Computed values

With r2SCAN meta-GGA, we obtain for Cl3K (P4/nmm) a formation enthalpy of -1.16 eV atom⁻¹.